Simulation summary

Crystal, Space group, Functional, Result
monoclinic AgLaBaO3, P2_1/m, DFT-r2SCAN, nearest neighbours (Ag–O) 2.04 Å; nearest neighbours (La–O) 2.34 Å; nearest neighbours (Ba–O) 2.53 Å
orthorhombic Sn7Cu2Sr3, Cmmm, DFT-r2SCAN, formation energy -0.42 eV per atom